DFT results

A substitutional As dopant neighboring a substitutional As dopant in diamond cubic silicon in Fd-3m, cubic (spin state with total moment 0 μB for defect charge +2 and 1 μB for defect charge +1) was studied in DD-r²SCAN (remark: the pair isn't bound at some charges; such barriers missed their lab check, and real ones can be far lower), where its Marcus capture barrier (electron capture at charge +2) equals 0.28 eV, its classical capture barrier from the configuration-coordinate curves (hole capture at charge +1) equals 0.06 eV and its Marcus capture barrier (hole capture at charge +1) equals 0.08 eV.
Within DD-r²SCAN, a vacancy of Ga next to interstitial H in β-Ga2O3 in C2/m (on the Ga site with 4 O neighbours at a mean 1.84 Å, net spin 2 μB at charge +2 and 1 μB at charge +1) (remark: the same atoms are lower as another defect; the carrier changes its orbital on the way; one vibration describes it poorly; the host also self-traps holes; such barriers missed their lab check, and real ones can be far lower) is found to have a Marcus capture barrier (hole capture at charge +1) of 0.02 eV.
Within HISS, vanadium (V, which isn't a vacancy) on Si's site next to a vacancy of C in 4H-SiC in P63mc (on the hexagonal site of C and the hexagonal site of Si, net spin 0 μB at charge -1 and 1 μB at charge -2, in a metastable form at charge -2) (remark: such barriers missed their lab check, and real ones can be far lower) is found to have a Marcus capture barrier (electron capture at charge -1) of 0.09 eV.